Formula & Symmetry & Case & Method & Remark & Result \\
\hline
RuCp2 adsorbed on bare rutile GeO2(110) & - & adsorbed without dissociation, 0.93/nm² & r2SCAN+rVV10 & not checked against measurements; depends on the slab's thickness & adsorption energy (negative if bound) -1.12 eV \\
free-standing Hf$_{0.5}$Zr$_{0.5}$O$_2$ slab (parent phase: polar orthorhombic Pca21, orientation: (101), cation layers: 8) & - & c as the polar axis, Hf layers alternating with Zr layers, 37 Å² surface cell with 2 H$_2$O added to each side and 1 H⁺ removed from the positive side and placed on the negative side & r2SCAN+rVV10 & not checked against measurements; the bare film is only metastable; sensitive to the arrangement of H & change in ionisation energy from the bare film (from the bulk band edge, mean of both faces) -0.51 eV \\
GaAs & - & C-Ga pair (C$_{As}$–Ga$_{As}$), charge 0, spin 1/2, about Cs symmetry, nucleus: C with 4 Ga at 1.98 to 2.07 Å, part of the defect, 4.34 Å from the atom with the most spin & HSE & probably depends on the cell's size & principal ¹³C hyperfine value (smallest in size) -0.65 MHz; principal ¹³C hyperfine value (middle in size) -1.01 MHz; principal ¹³C hyperfine value (largest in size) -1.29 MHz; core-polarization part of the isotropic ¹³C hyperfine coupling 0.15 MHz \\
wurtzite ZnO with Li on 4.17% of the cation sites and compensating vacancies on 2.08% of the O sites & - & zero stress, one Zn$_{46}$Li$_2$O$_{47}$ special quasirandom structure (SQS), single-domain & GGA-PBEsol & the same calculation in r2SCAN+rVV10 missed its lab check & piezoelectric constant d33 12.5 pm/V; piezoelectric constant d31 -6.2 pm/V; piezoelectric constant d15 -14.1 pm/V; piezoelectric constant d33,f of a clamped film (along c) 6.14 pm/V \\
amorphous In-Zn mixed oxide with a molar In-to-Zn ratio of 2:1 & - & O atom (bonded to 2 In and 2 Zn; 2.96 Å from the defect) at interstitial H (charge -1; as H on metal; nearest metals In at 1.9 Å, In at 2.0 Å, In at 2.2 Å, In at 3.0 Å and Zn at 3.3 Å) & HSE06 on r2SCAN geometries & such values missed their lab check; a learned potential made the glass; usually not the lowest form at this charge; includes a lasting rearrangement of the glass & quadrupole coupling C_Q of ¹⁷O -2.61 MHz \\
pristine aluminum (111) substrate & - & N atom (bonded to 2 C and Zr; one of 2 alike) of intact adsorbed Zr(NMe2)4, adsorbed at an areal density of 0.91/nm² & r2SCAN ΔSCF on r2SCAN+rVV10 geometries & not checked against measurements & initial-state part of the N 1s shift (relative to N bonded to 2 C and Zr in gaseous Zr(NMe2)4, after adding the adsorbate-free surface's work function) 1.45 eV \\
second transition state in the aqueous cleavage of the B-O bond of B(OH)F-OSi(OH)3 (a cluster model of borosilicate glass) by H3PO4 with H3O⁺ & - & 3 further explicit waters, etchant at 1 mol/L, its parts already together, associative path; at this point: B-O breaks and H transfer & B3LYP-D4/C-PCM & - & B-O distance (bond to the leaving group) 2.204 Å; magnitude of the imaginary frequency 58 cm-1 \\
VN & P$\bar{6}$m2 & vacancy-assisted Sc migration, substitutional on the V site, paired with a V vacancy, chemical potentials limited by the elemental phases or spontaneous vacancy formation, competing compounds neglected & optB86b-vdW on r2SCAN geometries & the same calculation in r2SCAN missed its lab check; a structure wasn't relaxed in its final electronic state; diffusion in real samples may be far faster & activation energy of diffusion with equilibrium vacancies (V-rich) 6.65 eV; activation energy of diffusion with equilibrium vacancies (N-rich) 3.91 eV \\